Relaxed structures from a DFT study of Ni on Ga's site in GaP (F-43m)

They can include metastable forms and reference structures, such as a clean host or a free molecule. Learned potentials proposed many of the starting structures, and made any amorphous part.

A periodic cell (Ga107NiP108, charge -2, net moment 1 μB), relaxed in HSE06:
216
Lattice="0 0 16.3558 0 16.3559 0 -16.3559 0 0" pbc="T T T"
Ga -10.905 -0.002 0.005
Ga -5.424 0.045 0.028
Ga -13.652 2.708 0.018
Ga -8.173 2.726 0
Ga -2.782 2.682 0.044
Ga -10.909 5.447 0.004
Ga -5.455 5.444 0.001
Ga -0.017 5.43 0.018
Ga -13.634 8.173 0.004
Ga -8.177 8.178 0.003
Ga -2.727 8.176 0.005
Ga -10.903 10.905 0.003
Ga -5.441 10.917 0.013
Ga 0.001 10.908 -0.001
Ga -13.637 13.626 0
Ga -8.164 13.642 0.013
Ga -2.68 13.654 0.026
Ga -0.046 16.298 0.045
P -4.066 1.309 1.417
P -15.02 1.355 1.371
P -9.538 1.361 1.365
P -12.273 4.084 1.365
P -6.824 4.095 1.367
P -1.371 4.063 1.371
P -14.998 6.809 1.364
P -9.546 6.816 1.363
P -4.089 6.81 1.365
P -12.265 9.536 1.363
P -6.814 9.542 1.363
P -1.364 9.543 1.364
P -14.987 12.258 1.365
P -9.539 12.269 1.363
P -4.086 12.282 1.362
P -12.272 14.993 1.365
P -6.798 14.996 1.363
P -1.421 15.012 1.417
Ga -8.157 0.001 2.725
Ni -2.675 0.054 2.672
Ga -10.905 2.721 2.727
Ga -5.424 2.698 2.681
Ga -13.636 5.446 2.733
Ga -2.728 5.43 2.729
Ga -8.179 5.452 2.722
Ga -10.903 8.179 2.727
Ga -5.448 8.177 2.727
Ga -0.004 8.177 2.727
Ga -13.63 10.902 2.721
Ga -8.169 10.913 2.73
Ga -2.725 10.924 2.725
Ga -10.904 13.634 2.726
Ga -0.03 13.657 2.679
Ga -13.652 16.354 2.728
Ga -0.046 2.681 2.784
Ga -5.397 13.683 2.767
P -4 15.081 4
P -1.421 1.309 4.069
P -12.272 1.361 4.089
P -6.798 1.363 4.086
P -14.996 4.086 4.089
P -9.54 4.087 4.09
P -4.087 4.07 4.089
P -12.266 6.816 4.09
P -6.814 6.812 4.09
P -1.365 6.81 4.089
P -14.995 9.543 4.089
P -9.539 9.544 4.088
P -4.088 9.545 4.087
P -12.27 12.269 4.089
P -6.804 12.278 4.08
P -1.364 12.284 4.085
P -15.014 14.995 4.087
P -9.537 14.995 4.087
Ga -10.904 -0.001 5.448
Ga -0.03 0.047 5.425
Ga -8.164 2.713 5.44
Ga -2.68 2.7 5.428
Ga -5.44 5.437 5.44
Ga -8.174 8.179 5.45
Ga -2.727 8.178 5.448
Ga -10.904 10.909 5.449
Ga -5.45 10.916 5.45
Ga -0.014 10.918 5.439
Ga -13.647 13.643 5.439
Ga -8.165 13.632 5.449
Ga -2.768 13.683 5.399
Ga -5.397 16.315 5.399
Ga -13.637 2.725 5.456
Ga -10.902 5.449 5.451
Ga 0 5.445 5.456
Ga -13.633 8.18 5.451
P -14.987 1.361 6.824
P -9.539 1.363 6.813
P -4.086 1.364 6.799
P -12.265 4.09 6.817
P -6.813 4.086 6.813
P -1.365 4.097 6.826
P -14.992 6.817 6.816
P -9.539 6.816 6.814
P -4.09 6.813 6.814
P -12.266 9.543 6.814
P -6.813 9.544 6.813
P -1.363 9.543 6.813
P -14.997 12.27 6.812
P -9.538 12.269 6.812
P -4.081 12.277 6.805
P -12.27 14.993 6.813
P -6.804 15.002 6.804
P -1.364 14.996 6.798
Ga -13.63 0.005 8.179
Ga -2.725 0.001 8.158
Ga -10.903 2.723 8.177
Ga -5.441 2.713 8.165
Ga 0.001 2.727 8.174
Ga -8.173 5.448 8.173
Ga -13.632 5.45 8.179
Ga -2.722 5.453 8.181
Ga -10.904 8.178 8.176
Ga -5.45 8.179 8.174
Ga -0.003 8.18 8.176
Ga -13.634 10.909 8.172
Ga -8.176 10.907 8.175
Ga -2.731 10.913 8.169
Ga -10.904 13.633 8.173
Ga -5.45 13.632 8.165
Ga -0.014 13.642 8.164
Ga -8.169 16.352 8.169
P -12.265 1.363 9.546
P -6.814 1.363 9.539
P -1.364 1.362 9.539
P -14.993 4.089 9.546
P -9.54 4.089 9.541
P -4.09 4.087 9.54
P -12.267 6.815 9.542
P -6.814 6.815 9.539
P -1.363 6.818 9.546
P -14.993 9.542 9.54
P -9.54 9.542 9.54
P -4.088 9.543 9.538
P -12.266 12.268 9.539
P -6.813 12.269 9.538
P -1.363 12.269 9.539
P -14.995 14.992 9.539
P -9.539 14.994 9.538
P -4.088 14.995 9.537
Ga -10.903 -0.001 10.903
Ga -5.448 -0.001 10.904
Ga -0.004 -0.001 10.905
Ga -13.634 2.722 10.909
Ga -8.177 2.723 10.903
Ga -2.727 2.721 10.906
Ga -10.905 5.449 10.905
Ga -5.451 5.449 10.903
Ga -0.004 5.447 10.909
Ga -13.633 8.177 10.905
Ga -8.176 8.178 10.904
Ga -2.728 8.179 10.903
Ga -10.904 10.906 10.903
Ga -5.45 10.908 10.903
Ga -0.003 10.906 10.902
Ga -13.633 13.631 10.902
Ga -8.174 13.632 10.903
Ga -2.727 13.633 10.904
P -14.998 1.362 12.273
P -9.546 1.363 12.265
P -4.089 1.361 12.272
P -12.269 4.088 12.27
P -6.816 4.089 12.266
P -1.364 4.084 12.273
P -14.994 6.812 12.27
P -9.541 6.815 12.267
P -4.09 6.816 12.266
P -12.267 9.54 12.267
P -6.814 9.542 12.266
P -1.363 9.536 12.264
P -14.992 12.265 12.265
P -9.539 12.267 12.266
P -4.09 12.268 12.269
P -12.266 14.992 12.266
P -6.814 14.992 12.269
P -1.365 14.993 12.271
Ga -8.179 0.004 13.63
Ga -10.909 2.722 13.635
Ga -5.455 2.725 13.638
Ga -13.637 5.444 13.637
Ga -8.178 5.45 13.632
Ga -2.733 5.446 13.636
Ga -10.905 8.177 13.632
Ga -5.451 8.179 13.633
Ga -0.004 8.173 13.634
Ga -13.632 10.903 13.631
Ga -8.173 10.908 13.634
Ga -2.722 10.901 13.629
Ga -10.902 13.631 13.632
Ga -5.44 13.642 13.645
Ga 0 13.626 13.636
Ga -13.636 16.349 13.636
Ga -0.017 2.708 13.651
Ga -2.728 16.353 13.651
P -12.273 1.361 14.998
P -6.824 1.359 14.987
P -1.371 1.355 15.019
P -14.999 4.082 14.999
P -9.545 4.088 14.994
P -4.088 4.086 14.996
P -12.269 6.812 14.994
P -6.816 6.816 14.993
P -1.364 6.808 14.998
P -14.993 9.536 14.993
P -9.54 9.541 14.993
P -4.09 9.541 14.995
P -12.265 12.265 14.992
P -6.813 12.269 14.996
P -1.365 12.256 14.984
P -14.996 14.993 14.996
P -9.54 14.992 14.995
P -4.087 14.993 15.011

A periodic cell (Ga107NiP108, charge -1, net moment 2 μB), relaxed in HSE06:
216
Lattice="0 0 16.3558 0 16.3559 0 -16.3559 0 0" pbc="T T T"
Ga -13.636 2.723 -0.001
Ga -10.903 5.448 -0.002
Ga -0.001 5.443 -0.001
Ga -13.63 8.175 0
Ga -8.174 8.177 -0.002
Ga -10.901 10.904 0
Ga -5.449 10.91 -0.001
Ga -0.002 10.904 -0.002
Ga -13.63 13.631 -0.001
Ga -8.169 13.631 -0.001
P -14.992 1.357 1.364
P -9.537 1.362 1.361
P -4.085 1.359 1.354
P -12.268 4.087 1.361
P -6.812 4.086 1.36
P -1.368 4.077 1.352
P -14.994 6.811 1.362
P -9.54 6.814 1.361
P -4.088 6.811 1.361
P -12.266 9.54 1.363
P -6.813 9.542 1.361
P -1.362 9.538 1.365
P -14.991 12.265 1.365
P -9.537 12.268 1.362
P -4.083 12.266 1.364
P -12.264 14.991 1.365
P -6.803 14.998 1.352
P -1.357 14.987 1.363
Ga -13.631 0 2.725
Ga -10.903 2.723 2.723
Ga -5.443 2.717 2.717
Ga -0.001 2.723 2.72
Ga -13.631 5.449 2.725
Ga -8.175 5.449 2.721
Ga -2.723 5.443 2.718
Ga -10.903 8.177 2.725
Ga -5.449 8.177 2.722
Ga 0 8.175 2.726
Ga -13.63 10.904 2.726
Ga -8.175 10.905 2.725
Ga -2.726 10.905 2.725
Ga -10.901 13.63 2.726
Ga -5.449 13.63 2.72
Ga -0.001 13.631 2.726
Ga -8.169 16.353 2.718
Ga -2.723 16.353 2.716
P -12.268 1.362 4.088
P -6.812 1.362 4.087
P -1.363 1.361 4.088
P -14.995 4.087 4.088
P -9.542 4.089 4.086
P -4.088 4.086 4.087
P -12.267 6.814 4.088
P -6.815 6.816 4.086
P -1.364 6.811 4.088
P -14.993 9.54 4.09
P -9.54 9.541 4.088
P -4.088 9.542 4.088
P -12.266 12.267 4.09
P -6.813 12.269 4.088
P -1.362 12.265 4.092
P -14.991 14.991 4.092
P -9.537 14.994 4.088
P -4.087 14.993 4.088
Ga -10.907 -0.001 5.449
Ga -8.178 2.725 5.447
Ga -5.451 5.452 5.447
Ga -2.725 8.181 5.449
Ga -5.449 -0.001 5.452
Ga -0.002 -0.001 5.454
Ga -13.633 2.723 5.452
Ga -2.725 2.723 5.452
Ga -0.002 5.448 5.453
Ga -10.905 5.451 5.451
Ga -13.631 8.177 5.453
Ga -8.177 8.179 5.451
Ga -10.903 10.905 5.453
Ga -5.449 10.907 5.452
Ga 0 10.904 5.455
Ga -13.63 13.63 5.455
Ga -8.174 13.631 5.453
Ga -2.725 13.632 5.454
P -14.995 1.362 6.818
P -9.548 1.365 6.808
P -4.089 1.363 6.817
P -12.27 4.089 6.814
P -6.818 4.092 6.809
P -1.363 4.087 6.818
P -14.995 6.814 6.816
P -9.542 6.816 6.813
P -4.091 6.822 6.808
P -12.268 9.541 6.816
P -6.815 9.544 6.814
P -1.364 9.542 6.819
P -14.994 12.268 6.819
P -9.54 12.269 6.816
P -4.088 12.269 6.818
P -12.268 14.994 6.819
P -6.813 14.993 6.818
P -1.364 14.994 6.819
Ga -8.186 0.003 8.17
Ga -2.727 0.001 8.191
Ga -10.909 2.725 8.178
Ga -5.456 2.73 8.176
Ga -0.008 2.716 8.19
Ga -13.635 5.449 8.181
Ga -8.179 5.453 8.177
Ga -2.729 5.46 8.17
Ga -10.905 8.179 8.179
Ga -5.451 8.183 8.178
Ga -0.002 8.177 8.182
Ga -13.631 10.905 8.181
Ga -8.175 10.909 8.181
Ga -2.723 10.912 8.187
Ga -10.903 13.631 8.182
Ga -5.442 13.638 8.19
Ga -0.001 13.631 8.187
Ga -13.638 16.353 8.187
P -12.269 1.362 9.544
P -6.832 1.367 9.524
P -14.995 4.086 9.544
P -9.547 4.092 9.538
P -4.093 4.106 9.524
P -12.27 6.816 9.541
P -6.818 6.821 9.538
P -1.363 6.812 9.543
P -14.995 9.542 9.543
P -9.542 9.544 9.541
P -4.088 9.543 9.544
P -12.268 12.269 9.543
P -6.812 12.269 9.544
P -9.538 14.993 9.543
P -1.368 1.361 9.556
P -1.368 12.278 9.553
P -15.004 14.998 9.553
P -4.087 14.998 9.556
Ga -10.904 -0.001 10.907
Ga -5.455 0.03 10.901
Ga -13.639 2.717 10.913
Ga -8.18 2.73 10.9
Ga -2.756 2.729 10.901
Ga -0.008 5.44 10.913
Ga -10.909 5.452 10.905
Ga -5.456 5.454 10.9
Ga -13.633 8.177 10.906
Ga -8.178 8.183 10.905
Ga -2.725 8.178 10.907
Ga -10.903 10.907 10.907
Ga -5.443 10.913 10.913
Ga -0.001 10.91 10.907
Ga -13.636 13.631 10.907
Ga -8.166 13.638 10.913
Ga -2.698 13.666 10.946
Ga -0.036 16.328 10.946
P -4.116 1.39 12.24
P -15.003 1.359 12.271
P -9.539 1.363 12.267
P -12.269 4.086 12.267
P -6.832 4.106 12.262
P -1.368 4.074 12.269
P -14.995 6.811 12.267
P -9.548 6.822 12.265
P -4.089 6.813 12.267
P -12.268 9.542 12.267
P -6.812 9.543 12.267
P -1.363 9.542 12.269
P -14.992 12.266 12.273
P -9.537 12.269 12.267
P -4.085 12.277 12.271
P -12.268 14.993 12.269
P -6.8 14.998 12.269
P -1.398 15.028 12.351
Ga -8.165 0.001 13.629
Ni -2.781 0.055 13.575
Ga -10.904 2.723 13.63
Ga -5.455 2.729 13.6
Ga -13.638 5.443 13.633
Ga -2.727 5.439 13.629
Ga -8.186 5.46 13.627
Ga -10.907 8.181 13.631
Ga -5.449 8.178 13.63
Ga -0.002 8.176 13.631
Ga -13.631 10.905 13.63
Ga -8.169 10.912 13.633
Ga -2.723 10.914 13.633
Ga -10.902 13.632 13.631
Ga -0.013 13.643 13.619
Ga -13.64 16.353 13.633
Ga -0.036 2.683 13.658
Ga -5.409 13.666 13.658
P -1.399 1.278 14.957
P -12.268 1.361 14.993
P -6.799 1.36 14.988
P -15.004 4.077 14.988
P -9.538 4.087 14.993
P -4.087 4.074 14.988
P -12.268 6.811 14.992
P -6.813 6.812 14.993
P -1.364 6.81 14.992
P -14.991 9.538 14.994
P -9.537 9.542 14.992
P -4.087 9.542 14.993
P -12.264 12.265 14.994
P -6.803 12.278 14.988
P -1.357 12.267 14.999
P -14.993 14.987 14.999
P -9.536 14.994 14.992
P -4.004 15.028 14.958
Ga -0.013 0.011 16.343
Ga -8.166 2.716 16.348
Ga -2.698 2.683 16.32
Ga -5.442 5.44 16.348
Ga -2.737 13.642 16.343
Ga -5.409 16.328 16.32
Ga -10.902 -0.001 16.354
Ga -2.725 8.176 16.354

A periodic cell (Ga107NiP108, net moment 3 μB), relaxed in HSE06:
216
Lattice="0 0 16.3558 0 16.3559 0 -16.3559 0 0" pbc="T T T"
Ga -10.904 0 -0.001
Ga -13.633 2.724 -0.002
Ga -10.904 5.451 -0.001
Ga -13.631 8.178 -0.001
Ga -8.177 8.178 -0.001
Ga -2.726 8.178 -0.001
Ga -10.904 10.905 -0.001
Ga -5.45 10.907 -0.002
Ga -0.001 10.906 -0.001
Ga -13.632 13.631 -0.001
P -15.001 1.361 1.354
P -9.54 1.363 1.361
P -4.088 1.362 1.361
P -12.268 4.088 1.362
P -6.814 4.088 1.362
P -1.365 4.079 1.353
P -14.994 6.813 1.362
P -9.541 6.815 1.362
P -4.089 6.814 1.361
P -12.267 9.541 1.362
P -6.814 9.542 1.361
P -1.363 9.542 1.362
P -14.993 12.267 1.363
P -9.539 12.268 1.362
P -4.087 12.275 1.354
P -12.268 14.993 1.362
P -6.806 14.994 1.353
P -1.364 14.994 1.36
Ga -13.635 -0.001 2.721
Ga -8.172 0.002 2.721
Ga -2.725 -0.001 2.724
Ga -10.904 2.725 2.725
Ga -5.451 2.725 2.724
Ga -0.002 2.724 2.723
Ga -2.727 5.446 2.721
Ga -13.631 5.451 2.725
Ga -8.177 5.452 2.726
Ga -10.904 8.178 2.725
Ga -5.451 8.178 2.725
Ga -0.001 8.178 2.725
Ga -13.63 10.904 2.725
Ga -8.177 10.905 2.725
Ga -2.725 10.909 2.721
Ga -10.904 13.631 2.725
Ga -5.45 13.631 2.723
Ga -0.001 13.631 2.724
P -12.269 1.362 4.087
P -6.814 1.363 4.088
P -1.363 1.363 4.088
P -14.994 4.088 4.087
P -9.541 4.088 4.089
P -4.089 4.088 4.088
P -12.267 6.815 4.089
P -6.814 6.815 4.089
P -1.364 6.812 4.086
P -14.994 9.541 4.089
P -9.541 9.541 4.089
P -4.088 9.543 4.087
P -12.267 12.268 4.089
P -6.814 12.268 4.087
P -1.363 12.268 4.088
P -14.994 14.993 4.088
P -9.538 14.994 4.086
P -4.089 14.993 4.088
Ga -10.903 0.001 5.452
Ga -5.451 0 5.452
Ga -0.001 0 5.452
Ga -13.631 2.725 5.452
Ga -8.177 2.725 5.453
Ga -2.726 2.725 5.452
Ga -10.904 5.452 5.452
Ga -5.451 5.451 5.453
Ga -0.001 5.451 5.452
Ga -13.63 8.178 5.452
Ga -8.178 8.178 5.452
Ga -2.727 8.177 5.452
Ga -10.904 10.904 5.452
Ga -5.451 10.905 5.452
Ga -0.001 10.905 5.452
Ga -13.631 13.631 5.452
Ga -8.177 13.631 5.452
Ga -2.726 13.631 5.452
P -14.994 1.363 6.816
P -9.538 1.362 6.818
P -4.089 1.363 6.816
P -12.267 4.088 6.815
P -6.813 4.087 6.817
P -1.364 4.088 6.816
P -14.994 6.815 6.815
P -9.541 6.815 6.815
P -4.087 6.812 6.818
P -12.267 9.541 6.815
P -6.814 9.541 6.815
P -1.364 9.544 6.818
P -14.994 12.268 6.816
P -9.541 12.268 6.815
P -4.089 12.268 6.816
P -12.27 14.994 6.818
P -6.814 14.994 6.816
P -1.363 14.993 6.815
Ga -13.635 0.002 8.183
Ga -8.171 0 8.185
Ga -2.726 0 8.18
Ga -10.903 2.725 8.179
Ga -5.45 2.724 8.182
Ga -0.002 2.725 8.18
Ga -2.726 5.445 8.185
Ga -13.63 5.452 8.178
Ga -8.177 5.451 8.179
Ga -10.904 8.178 8.178
Ga -5.451 8.177 8.179
Ga -0.001 8.178 8.179
Ga -13.631 10.905 8.179
Ga -8.177 10.904 8.178
Ga -2.728 10.909 8.183
Ga -10.904 13.631 8.179
Ga -5.451 13.632 8.18
Ga -0.002 13.632 8.181
P -12.268 1.363 9.542
P -1.365 1.363 9.544
P -14.994 4.088 9.541
P -9.539 4.087 9.542
P -12.267 6.815 9.542
P -6.813 6.813 9.542
P -1.364 6.814 9.542
P -14.994 9.542 9.542
P -9.541 9.541 9.542
P -4.089 9.542 9.542
P -12.268 12.268 9.542
P -6.814 12.268 9.541
P -9.54 14.994 9.542
P -4.089 14.995 9.544
P -6.804 1.36 9.552
P -4.086 4.078 9.552
P -1.365 12.277 9.55
P -15.003 14.995 9.55
Ga -10.904 0 10.905
Ga -5.43 0.006 10.925
Ga -0.017 0.002 10.919
Ga -13.632 2.725 10.904
Ga -8.174 2.725 10.905
Ga -2.732 2.704 10.925
Ga -5.45 5.448 10.905
Ga -0.002 5.45 10.905
Ga -10.903 5.451 10.905
Ga -13.631 8.178 10.905
Ga -8.177 8.177 10.905
Ga -2.726 8.178 10.905
Ga -10.904 10.905 10.905
Ga -5.451 10.906 10.904
Ga -0.002 10.907 10.906
Ga -13.633 13.631 10.906
Ga -8.176 13.632 10.905
Ga -2.728 13.647 10.92
P -4.031 1.305 12.325
P -14.995 1.362 12.268
P -9.54 1.363 12.267
P -12.268 4.088 12.267
P -6.804 4.078 12.269
P -1.365 4.086 12.267
P -14.994 6.814 12.267
P -9.538 6.812 12.268
P -4.089 6.814 12.267
P -12.269 9.543 12.268
P -6.814 9.542 12.267
P -1.363 9.542 12.267
P -15.001 12.276 12.269
P -9.54 12.268 12.267
P -4.088 12.269 12.268
P -12.267 14.993 12.267
P -6.812 14.995 12.267
P -1.408 15.038 12.311
Ga -13.632 -0.001 13.631
Ga -8.176 0 13.63
Ga -10.904 2.725 13.63
Ga -5.43 2.705 13.624
Ga -0.017 2.71 13.628
Ga -13.635 5.446 13.628
Ga -8.171 5.445 13.63
Ga -2.726 5.45 13.63
Ga -10.903 8.177 13.629
Ga -5.451 8.178 13.63
Ga -0.001 8.178 13.63
Ga -13.635 10.909 13.631
Ga -8.172 10.909 13.628
Ga -2.725 10.906 13.63
Ga -10.904 13.631 13.63
Ga -5.437 13.647 13.627
Ga -0.017 13.647 13.627
Ni -2.717 16.346 13.64
P -1.408 1.319 14.948
P -4.046 15.037 14.949
P -12.267 1.363 14.992
P -6.812 1.363 14.99
P -15.003 4.079 14.991
P -9.54 4.088 14.992
P -4.089 4.086 14.99
P -12.27 6.812 14.992
P -6.814 6.814 14.992
P -1.363 6.815 14.992
P -14.994 9.542 14.993
P -9.538 9.544 14.992
P -4.089 9.541 14.992
P -12.268 12.268 14.993
P -6.806 12.276 14.991
P -1.364 12.27 14.992
P -14.996 14.994 14.992
P -9.541 14.993 14.992
Ga -5.437 0.002 16.339
Ga -0.017 0.002 16.339
Ga -2.728 2.71 16.338
Ga -2.728 13.646 16.339
Ga -8.176 2.725 16.354
Ga -5.451 5.45 16.354
Ga -0.002 5.449 16.354
Ga -8.175 13.632 16.354

A periodic cell (Ga107NiP108, charge -1, net moment 2 μB), relaxed in HSE06:
216
Lattice="0 0 16.3558 0 16.3559 0 -16.3559 0 0" pbc="T T T"
Ga -10.902 -0.002 -0.001
Ga -13.636 2.722 0
Ga -10.903 5.448 -0.001
Ga -0.001 5.443 -0.001
Ga -13.63 8.174 0
Ga -8.174 8.177 -0.001
Ga -2.725 8.176 -0.002
Ga -10.9 10.904 0
Ga -5.449 10.91 0
Ga -0.001 10.904 -0.001
Ga -13.63 13.631 -0.001
Ga -8.169 13.631 -0.001
P -14.992 1.357 1.364
P -9.537 1.362 1.361
P -4.084 1.358 1.353
P -12.268 4.087 1.362
P -6.811 4.085 1.361
P -1.368 4.076 1.352
P -14.994 6.811 1.362
P -9.54 6.814 1.361
P -4.088 6.811 1.361
P -12.265 9.539 1.363
P -6.813 9.542 1.362
P -1.361 9.538 1.365
P -14.991 12.265 1.365
P -9.537 12.267 1.362
P -4.083 12.266 1.364
P -12.264 14.991 1.365
P -6.802 14.997 1.352
P -1.357 14.987 1.363
Ga -13.631 -0.001 2.725
Ga -10.903 2.723 2.723
Ga -5.443 2.717 2.717
Ga -0.001 2.722 2.72
Ga -13.631 5.449 2.725
Ga -8.175 5.449 2.721
Ga -2.723 5.442 2.718
Ga -10.903 8.176 2.725
Ga -5.449 8.177 2.723
Ga 0 8.174 2.726
Ga -13.63 10.903 2.726
Ga -8.175 10.904 2.725
Ga -2.725 10.905 2.725
Ga -10.9 13.63 2.726
Ga -5.449 13.63 2.72
Ga -0.001 13.631 2.725
Ga -8.169 16.353 2.718
Ga -2.723 16.353 2.716
P -12.268 1.362 4.088
P -6.812 1.362 4.087
P -1.363 1.361 4.088
P -14.995 4.086 4.088
P -9.542 4.089 4.086
P -4.088 4.086 4.087
P -12.267 6.814 4.089
P -6.815 6.815 4.086
P -1.364 6.81 4.088
P -14.993 9.539 4.09
P -9.54 9.541 4.089
P -4.088 9.542 4.088
P -12.265 12.267 4.09
P -6.813 12.268 4.088
P -1.361 12.265 4.092
P -14.991 14.991 4.092
P -9.536 14.994 4.088
P -4.087 14.992 4.088
Ga -10.907 -0.001 5.449
Ga -8.178 2.725 5.448
Ga -5.451 5.452 5.448
Ga -2.725 8.18 5.449
Ga -5.449 -0.001 5.453
Ga -0.002 -0.002 5.454
Ga -13.633 2.723 5.453
Ga -2.725 2.723 5.453
Ga -0.001 5.447 5.453
Ga -10.905 5.45 5.451
Ga -13.631 8.176 5.453
Ga -8.176 8.178 5.451
Ga -10.902 10.904 5.453
Ga -5.449 10.907 5.453
Ga 0 10.904 5.455
Ga -13.63 13.63 5.455
Ga -8.174 13.631 5.453
Ga -2.725 13.631 5.454
P -14.995 1.362 6.819
P -9.547 1.364 6.808
P -4.089 1.362 6.818
P -12.27 4.089 6.814
P -6.818 4.091 6.809
P -1.363 4.086 6.818
P -14.995 6.813 6.816
P -9.542 6.816 6.814
P -4.09 6.821 6.808
P -12.267 9.541 6.816
P -6.815 9.544 6.814
P -1.364 9.542 6.819
P -14.994 12.267 6.819
P -9.54 12.268 6.816
P -4.088 12.269 6.819
P -12.268 14.993 6.819
P -6.812 14.993 6.818
P -1.364 14.994 6.82
Ga -8.185 0.003 8.171
Ga -2.727 0.001 8.191
Ga -10.908 2.724 8.178
Ga -5.455 2.729 8.176
Ga -0.008 2.716 8.19
Ga -13.635 5.448 8.181
Ga -8.179 5.453 8.177
Ga -2.729 5.459 8.171
Ga -10.904 8.178 8.18
Ga -5.451 8.182 8.178
Ga -0.001 8.176 8.182
Ga -13.63 10.904 8.181
Ga -8.175 10.908 8.181
Ga -2.723 10.911 8.187
Ga -10.903 13.631 8.182
Ga -5.442 13.638 8.19
Ga -0.001 13.631 8.187
Ga -13.637 16.353 8.187
P -12.269 1.362 9.544
P -6.831 1.367 9.525
P -14.995 4.085 9.545
P -9.547 4.091 9.538
P -4.093 4.105 9.525
P -12.27 6.815 9.541
P -6.818 6.82 9.538
P -1.363 6.812 9.543
P -14.994 9.541 9.543
P -9.541 9.544 9.541
P -4.088 9.543 9.544
P -12.268 12.268 9.543
P -6.811 12.269 9.545
P -9.538 14.993 9.543
P -1.368 1.36 9.557
P -1.367 12.277 9.553
P -15.003 14.997 9.553
P -4.086 14.997 9.557
Ga -10.903 -0.001 10.907
Ga -5.455 0.03 10.902
Ga -13.639 2.717 10.913
Ga -8.18 2.729 10.901
Ga -2.756 2.728 10.902
Ga -0.008 5.44 10.914
Ga -10.908 5.452 10.905
Ga -5.455 5.454 10.901
Ga -13.633 8.177 10.907
Ga -8.178 8.182 10.905
Ga -2.725 8.177 10.907
Ga -10.903 10.907 10.907
Ga -5.443 10.913 10.913
Ga 0 10.91 10.907
Ga -13.636 13.63 10.907
Ga -8.166 13.638 10.914
Ga -2.698 13.665 10.947
Ga -0.035 16.327 10.947
P -4.116 1.39 12.243
P -15.002 1.358 12.271
P -9.539 1.362 12.267
P -12.269 4.086 12.268
P -6.832 4.106 12.263
P -1.367 4.073 12.27
P -14.995 6.811 12.268
P -9.548 6.821 12.265
P -4.089 6.812 12.267
P -12.267 9.541 12.268
P -6.812 9.543 12.268
P -1.363 9.542 12.269
P -14.99 12.264 12.273
P -9.537 12.269 12.268
P -4.084 12.276 12.271
P -12.268 14.992 12.269
P -6.8 14.997 12.27
P -1.396 15.026 12.352
Ga -8.165 0.001 13.629
Ni -2.779 0.053 13.572
Ga -10.903 2.723 13.631
Ga -5.456 2.73 13.601
Ga -13.637 5.443 13.633
Ga -2.727 5.439 13.629
Ga -8.186 5.459 13.627
Ga -10.907 8.18 13.631
Ga -5.449 8.177 13.631
Ga -0.002 8.176 13.631
Ga -13.63 10.904 13.631
Ga -8.169 10.911 13.633
Ga -2.723 10.913 13.633
Ga -10.902 13.631 13.631
Ga -0.011 13.64 13.619
Ga -13.639 16.352 13.633
Ga -0.036 2.683 13.658
Ga -5.41 13.666 13.658
P -1.399 1.278 14.957
P -12.268 1.361 14.993
P -6.8 1.36 14.989
P -15.004 4.077 14.988
P -9.538 4.086 14.993
P -4.087 4.074 14.989
P -12.268 6.81 14.992
P -6.813 6.812 14.993
P -1.364 6.81 14.992
P -14.991 9.538 14.995
P -9.537 9.542 14.992
P -4.087 9.542 14.993
P -12.264 12.265 14.995
P -6.803 12.277 14.988
P -1.357 12.266 14.999
P -14.993 14.987 14.999
P -9.536 14.994 14.992
P -4.004 15.029 14.956
Ga -0.013 0.011 16.343
Ga -8.166 2.716 16.348
Ga -2.698 2.683 16.319
Ga -5.442 5.44 16.348
Ga -2.737 13.643 16.342
Ga -5.409 16.328 16.319
